| Formula | System | Theory | a_iso(¹⁴N) [MHz] | ¹⁴N anisotropic hyperfine constant b (A∥ = a + 2b) [MHz] | ¹⁴N nuclear quadrupole coupling constant [MHz] | ∫(ρ↑ − ρ↓) dV over the atom's Voronoi cell [electrons] |
|---|---|---|---|---|---|---|
| beta-Si3N4 | Fe in an interstitial position, charge -2, spin 1, about Cs symmetry, nucleus: N with 3 Si at 1.75 to 1.79 Å, 2.45 Å from the atom with the most spin | DD-PBE0 on HSE06 geometries | 2.06 | 0.57 | -1.66 | 0.006 |